DFT results

Task: estimate the PBEsol ΔSCF on r2SCAN geometries result for a C–Re defect pair (CS–ReMo) in 2H-MoS2 (#194) (2H polytype, at the measured lattice, charge -1, atom: Mo with 1 C at 2.05 Å and 5 S at 2.41 to 2.42 Å, 2.1 Å from the defect) (remark: such values missed their lab check, which had only other elements).
Answer: change in molybdenum 3d binding energy from its perfect-crystal value -0.55 eV

Q: What does HSE06 ΔSCF on HSE06+D3(BJ) geometries give for a Mo atom (bonded to 5 S at 2.36 to 2.39 Å; 2.4 Å from the defect's centre; 3.0 Å into the monolayer MoS2 from the other interface) at an S vacancy (charge 0; 1.5 Å into the monolayer MoS2 from the interface) in a stack of amorphous HfO2 on monolayer MoS2 (remark: atoms' shifts narrowly missed their lab check; one small model of the interface)?
A: The Mo 3d core-level shift (CLS) referenced to the same atom in the defect-free cell is -0.13 eV.

Q: What does PBEsol ΔSCF on r2SCAN geometries give for a Mo atom (bonded to 1 N at 2.14 Å, 8 Mo at 2.58 to 3.19 Å and 1 Si at 2.58 Å; bonded to the added N; in the electrode's outer plane) at N on O's site (1.5 Å outside the electrode's outer plane) in a stack of metal-insulator-metal stack (amorphous SiO2, Mo(110) electrodes, O excess of 1.8 atoms/nm²) (remark: atoms' shifts narrowly missed their lab check; one small model of the interface; the stack has a lower, rebuilt form)?
A: The Mo 3d core-level shift (CLS) referenced to the same atom in the defect-free cell is -0.16 eV, the initial-state term of ΔEB(Mo 3d) relative to the same atom in the defect-free model is -0.21 eV and the Mo 3d ΔBE, final-state part (with defect minus without, same atom) is 0.05 eV.